Calculated properties

## clean Ir(111) surface, W atom (bonded to 4 N, and to Ir of the surface) of intact adsorbed W(NtBu)2(NMe2)2, adsorbate coverage of 0.63 per nm²
r2SCAN on r2SCAN+rVV10 geometries results
W Bader charge (ground state): 2.20 e
W Bader charge (core-hole state, incl. hole charge): 1.81 e
Bader electron gain ΔN of the adsorbate in response to core ionization (overestimates the transferred charge): 1.00

## clean W(110) surface, surface W atom (bonded to 10 W, and to O of the adsorbate; 0.2 Å above the adsorbate-free surface's top heavy atom) beside intact adsorbed benzaldehyde, adsorbate coverage of 0.88 per nm²
r2SCAN on r2SCAN+rVV10 geometries results
W Bader charge (ground state): 0.47 e
W Bader charge (core-hole state, incl. hole charge): -0.09 e